compound & system & functional & remark & initial-state In 1s binding-energy shift (relative to its element's mean in the defect-free film) [eV] & initial-state In 1s binding-energy shift (relative to the same atom without the defect) [eV] \\
\hline
low-density amorphous InGaZnO4 (5.24 g/cm³) & In atom (bonded to 6 O; 2.73 Å from the defect) at interstitial H (charge -1; as a hydroxyl; nearest metals Zn at 2.7 Å, In at 2.7 Å, Ga at 3.0 Å, Ga at 3.1 Å and In at 3.2 Å) & r2SCAN & not checked against measurements; a learned potential made the glass; metals trap two of the electrons, and in HSE06 such forms are almost never as stable as charge +1; includes a lasting rearrangement of the glass; without the cell's charged background, about 0.2 eV higher per unit of positive charge; with the core hole its sign may differ & -0.11 & -0.21 \\